Simulation summary

At the r2SCAN+rVV10 level, Sc3 Se2 Si1 (C2/c) shows a ρ_calc of 4.38 g/cm3, an energy above the convex hull of competing phases of -2 meV per atom, an energy of cohesion of 5.38 eV atom⁻¹ and a total DOS at the Fermi energy of 0.31 per eV per atom. At the r²SCAN level, SrLaCuGaO5 (Cm) shows a ρ_calc of 5.99 g/cm3 and an energy of cohesion of 5.47 eV atom⁻¹. According to r2SCAN+rVV10, O6 W1 Zn3 (P-421m) has a ρ_calc of 6.86 g/cm3, an energy above the convex hull of competing phases of 66 meV per atom and an energy of cohesion of 4.96 eV atom⁻¹. At the r2SCAN+rVV10 level, In1 Li1 Mg2 Te4 (Pmn21) (non-spin-polarized) shows a ρ_calc of 4.26 g/cm3 and an energy of cohesion of 3.12 eV atom⁻¹. At the r²SCAN level, Au15 In3 Mg3 Zn7 (R3) shows a ρ_calc of 13.26 g/cm3, an energy above the convex hull of competing phases of 65 meV per atom, an energy of cohesion of 2.90 eV atom⁻¹ and a total DOS at the Fermi energy of 0.23 per eV per atom. At the r2SCANh level, Cu16GaB15S32 (P-4) shows a ρ_calc of 4.12 g/cm3. At the r2SCAN+rVV10 level, AlOCl (aluminium oxychloride) (Pmmn) shows a ρ_calc of 2.95 g/cm3, an energy above the convex hull of competing phases of 5 meV per atom and an energy of cohesion of 5.33 eV atom⁻¹. Experimentally, it has a density of 2.6 g/cm³ (powder, X-ray density, X-ray diffraction). At the HSEsol level, AgIn27As27I (R3) shows a ρ_calc of 5.70 g/cm3 and an energy above the convex hull of competing phases of 24 meV per atom. According to r2SCAN+rVV10, Ba2(PO4)I (I4/mcm) has a ρ_calc of 5.26 g/cm3, an energy above the convex hull of competing phases of 127 meV per atom and an energy of cohesion of 5.48 eV atom⁻¹. According to r²SCAN, Ge1 Si8 (I41/amd) has a ρ_calc of 2.69 g/cm3, an energy above the convex hull of competing phases of 3 meV per atom and an energy of cohesion of 4.58 eV atom⁻¹. At the r2SCAN+rVV10 level, Cs3 Ga1 In4 Pd3 (P-6m2) shows a ρ_calc of 4.57 g/cm3, an energy above the convex hull of competing phases of 113 meV per atom, an energy of cohesion of 2.98 eV atom⁻¹ and a total DOS at the Fermi energy of 0.49 per eV per atom. At the r²SCAN level, AlNbO4 (aluminum niobate) (P3121) (non-spin-polarized) shows a ρ_calc of 2.81 g/cm3 and an energy of cohesion of 6.54 eV atom⁻¹. At the r²SCAN level, Ge9 Li2 Mg15 Sc1 (F222) shows a ρ_calc of 3.09 g/cm3, an energy above the convex hull of competing phases of 27 meV per atom, an energy of cohesion of 2.88 eV atom⁻¹ and a total DOS at the Fermi energy of 0.27 per eV per atom. According to r²SCAN, CsBaBi2Nb3O12 (Cm) has a ρ_calc of 6.64 g/cm3, an energy above the convex hull of competing phases of 27 meV per atom and an energy of cohesion of 5.71 eV atom⁻¹. At the r2SCAN+rVV10 level, As16 Bi31 S31 Tc1 Te1 (Pm) shows a ρ_calc of 7.17 g/cm3, an energy above the convex hull of competing phases of 48 meV per atom, an energy of cohesion of 3.18 eV atom⁻¹ and a total DOS at the Fermi energy of 0.00 per eV per atom. At the r2SCAN+rVV10 level, K2 S11 (C2) shows a ρ_calc of 2.08 g/cm3, an energy above the convex hull of competing phases of 50 meV per atom and an energy of cohesion of 3.08 eV atom⁻¹. At the r²SCAN level, Fe2 Mn3 Ni2 Ru1 Zr4 (Amm2) shows a ρ_calc of 7.63 g/cm3, an energy above the convex hull of competing phases of 78 meV per atom, an energy of cohesion of 5.04 eV atom⁻¹ and a total DOS at the Fermi energy of 0.60 per eV per atom. At the r²SCAN level, Au3 Ga2 Ni6 (P-1) shows a ρ_calc of 12.50 g/cm3, an energy above the convex hull of competing phases of 70 meV per atom, an energy of cohesion of 4.12 eV atom⁻¹ and a total DOS at the Fermi energy of 0.60 per eV per atom. According to r²SCAN, FeSi-type PtGa has a ρ_calc of 14.77 g/cm3, an energy of cohesion of 4.94 eV atom⁻¹ and a total DOS at the Fermi energy of 0.212 per eV per atom. At the r²SCAN level, LuO (lutetium monoxide) (Fm-3m) shows a ρ_calc of 12.35 g/cm3, an energy of cohesion of 6.42 eV atom⁻¹ and a total DOS at the Fermi energy of 0.363 per eV per atom. According to r²SCAN, K1 O4 Rh2 (Pmmn) has a ρ_calc of 5.09 g/cm3, an energy above the convex hull of competing phases of 1 meV per atom, an energy of cohesion of 4.49 eV atom⁻¹ and a total DOS at the Fermi energy of 0.47 per eV per atom. According to r²SCAN, NaBiSiO5 (Pna21) has a ρ_calc of 4.79 g/cm3, an energy above the convex hull of competing phases of 73 meV per atom and an energy of cohesion of 4.67 eV atom⁻¹. At the r²SCAN level, Ni2 Pt1 (I4/mmm) shows a ρ_calc of 14.08 g/cm3, an energy above the convex hull of competing phases of 122 meV per atom, an energy of cohesion of 4.98 eV atom⁻¹ and a total DOS at the Fermi energy of 1.11 per eV per atom. According to r²SCAN, cation-ordered orthorhombic zinc titanium nitride has a ρ_calc of 4.90 g/cm3 and an energy of cohesion of 5.00 eV atom⁻¹. At the r²SCAN level, KLaMgTeO6 (R3) shows a ρ_calc of 5.69 g/cm3, an energy above the convex hull of competing phases of -4 meV per atom and an energy of cohesion of 4.98 eV atom⁻¹. According to r²SCAN, Li1 N3 Si2 (Cmc21) has a ρ_calc of 3.00 g/cm3, an energy above the convex hull of competing phases of -108 meV per atom and an energy of cohesion of 5.54 eV atom⁻¹. According to r²SCAN, Gd1 Li1 Mg10 Se12 (P3m1) has a ρ_calc of 4.46 g/cm3 and an energy above the convex hull of competing phases of 183 meV per atom. At the r²SCAN level, Co1 Ga2 Sc3 (P4/mmm) shows a ρ_calc of 5.21 g/cm3, an energy above the convex hull of competing phases of 8 meV per atom, an energy of cohesion of 4.32 eV atom⁻¹ and a total DOS at the Fermi energy of 0.37 per eV per atom. According to r2SCAN+rVV10, LaO (P-3m1) has a ρ_calc of 5.51 g/cm3, an energy above the convex hull of competing phases of 104 meV per atom and an energy of cohesion of 6.57 eV atom⁻¹. According to r²SCAN, K7BaW8O24 (Pm-3m) has a ρ_calc of 7.69 g/cm3, an energy above the convex hull of competing phases of 16 meV per atom, an energy of cohesion of 5.87 eV atom⁻¹ and a total DOS at the Fermi energy of 0.22 per eV per atom. According to r2SCAN+rVV10, InGaSeS (R3m) has a ρ_calc of 4.83 g/cm3, an energy above the convex hull of competing phases of 40 meV per atom and an energy of cohesion of 3.54 eV atom⁻¹. At the r2SCAN+rVV10 level, Au3 Hf4 Pb7 Pt7 Sc3 Sn3 Th3 (R3m) shows a ρ_calc of 12.51 g/cm3, an energy above the convex hull of competing phases of 47 meV per atom and an energy of cohesion of 5.68 eV atom⁻¹.